BaSrHfNbO6 (F-43m) was studied in HSE06, where its computed band gap equals 0.11 eV.